| Formula | System | Functional | ²⁷Al C_Q [MHz] | Integrated spin magnetization in the atom's Voronoi volume [electrons] |
|---|---|---|---|---|
| sapphire (Al2O3) | point defect C_Al, charge +2, spin 1/2, about C1 symmetry, nucleus: Al with 5 O at 1.80 to 1.93 Å, 1.88 Å from the atom with the most spin | PBEsol on HSE06 geometries | 5.88 | -0.002 |